rutile SnO2, N_O–Vac_O complex, charge +1, atom: Sn with 1 N at 1.99 Å and 4 O at 1.99 to 2.07 Å, 2.0 Å from the defect by HSE06 ΔSCF on r2SCAN geometries (remark: such values missed their lab check, which had only other elements) => Sn 3d core-level shift relative to the perfect crystal 0.33 eV
Si, Sn_Si–Li_i complex, charge +1, atom: Sn with 4 Si at 2.52 to 2.58 Å and 1 Li at 2.78 Å, part of the defect by HSE06 ΔSCF on r2SCAN geometries (remark: such values missed their lab check, which had only other elements; one k-point can split like atoms by about 0.3 eV) => Sn 3d BE shift referenced to the tin-on-silicon defect with charge 0 0.43 eV
InGaZnO4 (P2/m), Sn_Ga–Vac_O complex, Ga and Zn ordered in rows, charge +1, on the O site with 2 Ga at 1.88 to 2.15 Å and 2 Zn at 1.97 Å, atom: Sn with 4 O at 2.07 to 2.25 Å, part of the defect by PBEsol ΔSCF on r2SCAN geometries (remark: such values missed their lab check, which had only other elements) => Sn 3d BE shift referenced to the tin-on-gallium defect with charge +1 -0.75 eV
ZnO, Al_Zn–Sn_Zn complex, charge +1, atom: Sn with 4 O at 2.11 to 2.39 Å, part of the defect by PBEsol ΔSCF on r2SCAN geometries (remark: such values missed their lab check, which had only other elements) => Sn 3d BE shift referenced to the tin-on-zinc defect with charge +2 -1.66 eV